Calculated properties

Within DFT-PBE, Ti₂HfN₃ (Immm, orthorhombic) is found to have a calculated band gap of 0.0 eV.
the 4H-carborundum (101̄0) surface (hydrogen-terminated film, 8.0 Å thick) was studied in RPBE+D3, where its calculated band gap equals 2.8 eV. In experiments on bulk SiC (4H, P63mc), the band gap is 3.26 eV (300 K).
Within r²SCAN+rVV10, a 2D sheet of CdI2-type vanadium(IV) telluride (1 monolayer) is found to have a calculated band gap of 0.0 eV.
the FeB-type titanium monosilicide (100) surface (Pnma, orthorhombic) (13.1-Å-thick slab) was studied in PW91, where its calculated band gap equals 0.0 eV. As measured, bulk TiSi (Pnma) has a band gap of 0 eV (metallic, no gap).